Simulation summary

Q: What does PET-OMat-S (machine-learned potential) give for neutral cobalt on the iridium site in Co1 Ir2 Mo1 (Cmcm) (32-atom cell, from the pure elements)?
A: The formation energy is 0.45 eV.

Q: What does PBEsol give for Pt1 Sr2 Zn7 (C222) (remark: doubtful)?
A: The density of states within about 0.4 eV of the Fermi level is 0.443 states/eV per atom.

Q: What does PBEsol give for a (11-20)-oriented Co1 Fe3 Ni3 surface (R3m) (6.2 Å film)?
A: The magnetic moment is 1.73 μB/atom.

Task: estimate the PBEsol result for an iron-for-copper substitution (site 2 of 2) in copper selenophosphate (Pmn2_1) (1 in 12).
Answer: substitution energy 0.67 eV